{"formula": "RbKZrCl₆", "sg": "I4̄, No. 82", "xc": "WC", "formation energy [eV/atom]": -2.02}
{"formula": "SrAuSn₂", "sg": "Cmcm, No. 63", "case": "(001)-oriented surface, slab thickness = 9.3 Å", "xc": "r²SCAN", "density of states within about 0.2 eV of the Fermi level [states/eV per atom]": 0.432}
{"formula": "SrZnGa₂Sn", "sg": "Imm2, No. 44", "case": "(100)-oriented surface, slab thickness = 8.9 Å", "xc": "r²SCAN", "remark": "doubtful", "density of states within about 0.2 eV of the Fermi level [states/eV per atom]": 0.334}
{"formula": "SrAuAs", "sg": "P6₃/mmc, No. 194", "case": "(112̄0)-oriented surface, slab thickness = 4.5 Å", "xc": "HSE", "ionization potential [eV]": 4.03}